Computed values

Fr2RuBr6 in Fm-3m by r²SCAN+rVV10 → valence band effective density of states Nv at room temperature 9.8e+20 cm^-3, spacing between the uppermost valence band and the next one of like spin 0.56 eV, absolute VBM↑–VBM↓ separation 0.52 eV
RbICl4 in I4/mcm by r²SCAN+rVV10 shifted to the HSE06 gap → real part of the refractive index at 589 nm with the electric field perpendicular to c 1.95, real part of the refractive index for E ∥ c at 589 nm 2.25